Calculated properties

When Bi4Ag2Ba (space group Cmmm, orthorhombic) is calculated with optB88-vdW (remark: doubtful), the D(E) averaged from about 0.2 eV below to about 0.2 eV above EF is 0.448 states/eV per atom.